The point defect $\mathrm{Zr_{Hf}}$[0] in tetragonal HfZr$_{3}$CN$_{3}$ (P4mm) (32-atom cell) was studied in LDA, where its D(E) averaged from about 0.4 eV below to about 0.4 eV above E$_{F}$ equals 0.297 states/eV per atom.